Substitutional P on the N site in WZrN (P4/nmm) (substitution level 1/8) was studied in MS0 (remark: doubtful: it includes the strain energy of another functional's geometry), where its substitution energy equals 1.62 eV.
Substitutional Mo on the W site (next to 2 Se and 4 Te) in a sheet of W₂SeTe₃ (substitution level 1/12) was studied in r2SCAN+rVV10+SOC (remark: doubtful: it includes the strain energy of another functional's geometry), where its substitution energy equals -0.70 eV.